Crystal & Space group & Case & Functional & Result \\
\hline
BN & Fmm2 & shear strain of +5.4% between the [001] and [010] directions & r²SCAN+rVV10 & average nearest-neighbor distance ⟨dNN⟩ 1.443 Å; minimum first-shell coordination distance d_min of B 1.443 Å; distance from boron to the furthest atom in its first coordination sphere 1.444 Å \\
beta-Sn & I4₁/amd & uniaxially strained by -3.6% along [100], zero transverse strain & DFT-r2SCAN & average nearest-neighbor distance ⟨dNN⟩ 2.995 Å; minimum first-shell coordination distance d_min of Sn 2.995 Å; distance from tin to the furthest atom in its first coordination sphere 3.195 Å \\
AuSn intermetallic & P6̄m2 & using the AuAl cell parameters & DFT-r2SCAN & average nearest-neighbor distance ⟨dNN⟩ 2.654 Å; average nearest-neighbor distance at the 8-coordinate Sn site 2.694 Å \\
indium selenide InSe & Pnnm & using the InS cell parameters & DFT-PBEsol & average nearest-neighbor distance ⟨dNN⟩ 2.592 Å; average nearest-neighbor distance at the 3-coordinate Se site 2.654 Å \\